DFT results

Compound; Symmetry; System; Theory; Result
Ga1 In4 Mg5; P4/mmm; -; r2SCAN+rVV10+SOC; density of states within about 0.4 eV of the Fermi level 0.348 states/eV per atom
CoPt2Pd; P4/mmm; Mn substituting for Pd, 1 in 8; DFT (r2SCAN); "density of states within about 0.4 eV of the Fermi level 0.874 states/eV per atom; spin polarisation near the Fermi level -39.20 %; net spin moment of the cell 28.49 μB; largest spin moment on one atom 4.201 μB"
Bi1 Pt8; C2/m; -; DFT (r2SCAN); density of states within about 0.4 eV of the Fermi level 1.014 states/eV per atom
Al1 Au4 Sn3 Sr2; P4̄m2; substitutional lanthanum on the strontium site, substitution level 1/6; DFT-PBEsol; density of states within about 0.4 eV of the Fermi level 0.380 states/eV per atom